Task: estimate the HSE06 hybrid DFT result for N on O's site next to Nb on Hf's site in monoclinic HfO2 (P21/c) (charge +1, spin 1/2, on the O site with 3 Hf at a mean 2.08 Å, about C1 symmetry, nucleus: N with 1 Nb at 2.01 Å and 2 Hf at 2.17 to 2.23 Å, part of the defect and with the most spin) (remark: this charge is never the stable one).
Answer: atomic p spin population ρ_p (PAW sphere) 0.516 electrons